Simulation summary

| formula | case | method | remark | result |
|---|---|---|---|---|
| the gas-phase dissociative electron attachment e⁻ + GaH2(PH3) → GaH2⁻ + PH3 | - | CCSD(T)//ωB97X-D3(BJ) | not checked against measurements | thermochemical onset at 0 K -0.74 eV |
| breaking of the Si-O bond of SiF2-O by HF under aqueous conditions in strained SiO2 modeled as the cyclic cluster SiF2O(SiH2O)2 | 3 further explicit waters, etchant at 1 mol/L, associative path | PBE0-D3(BJ)/SMD//B3LYP-D4 | this method missed its lab check | ΔG‡ at 25 °C (maximum rise in G from the reactants or any prior minimum) 45.2 kJ/mol; log10 of the per-bond transition state theory rate in s⁻¹ at 25 °C in 1 M etchant 4.9 |
| an O vacancy near the interface of SiO2 on Si0.75Ge0.25(110) strained to Si | 0.6 Å into the amorphous SiO2 from interface 2, at a site bonded to 2 Si | TASK | one site in one model; one charge is only metastable; not converged with the cell's size; the same calculation in HSE06 missed its lab check | thermodynamic charge transition level ε(+2/+1) referenced to the Si0.75Ge0.25 valence band maximum -0.46 eV; thermodynamic charge transition level ε(+2/0) referenced to the Si0.75Ge0.25 valence band maximum -1.75 eV |
| N(CH3)3 on Ru(0001) | - | r2SCAN+rVV10//rev-vdW-DF2 | the same calculation in rev-vdW-DF2 missed its lab check on binding energies | harmonic Gibbs free energy of adsorption at 10 Pa and 200 °C -0.27 eV; harmonic Gibbs free energy of adsorption at 10 Pa and 300 °C -0.01 eV; harmonic Gibbs free energy of adsorption at 10 Pa and 400 °C 0.24 eV |
| cyclo[CH2CH2CH2CH2CH2]* → cyclo[CH2CH2CH2CH2CH]* + H* on Al/Co-terminated CoAl(110) | - | optB88-vdW//rev-vdW-DF2 | the same calculation in rev-vdW-DF2 missed its lab check | ETS − EIS, with the adsorbed reactant as initial state 0.74 eV; transition-state energy relative to the gas-phase reactant 0.16 eV |
| amorphous Si3N4 with 4.3 F and 4.3 NH per nm² | reaction F* + HfCl4 → Cl* + HfFCl3, 1.16 nm² cell, gas at 10 Pa | transition-state theory on optB88-vdW//r2SCAN+rVV10 | r2SCAN+rVV10 missed its lab check on sticking probabilities; its edge-sharing tetrahedra may be unusually reactive; one patch of a glass that a learned potential made; the slab has a lower form | log10[k(250 °C)/s⁻¹] for the adsorbed precursor state reacting 1.3 |
| a-InGaZnO (In:Ga:Zn = 2:1:2) | 11 non-hydroxyl O atoms (those within 4 Å of the defect) at interstitial H (charge +1; as a hydroxyl; nearest metals In at 2.6 Å, Zn at 2.7 Å, In at 2.7 Å, In at 2.7 Å and In at 2.8 Å) | r2SCAN | not checked against measurements; a learned potential made the glass; without the cell's charged background, about 0.2 eV higher per unit of positive charge | average initial-state O 1s core-level binding energy shift relative to the same atoms in the defect-free structure 0.13 eV |
| attack of HCl(aq) that breaks the Si–N bond of Si(NH2)3-NHSiH3 (a cluster representing silicon nitride) | 3 further explicit waters, etchant at 1 mol/L, its parts already together, associative path | LC-ωPBE-D3(BJ)/SMD//B3LYP-D4 | this method missed its lab check; probably overstates the barrier, as another protonated group would leave first; ωB97M-V's Si-N barriers are far below those from measured etch rates | free energy of activation ΔG_act (25 °C, max. rise from reactants or any prior minimum, even off-path) 141.0 kJ/mol; decadic logarithm of the Eyring–Polanyi rate per bond in s⁻¹ at 25 °C with the pre-formed etchant complex at 1 mol dm⁻³ -11.9 |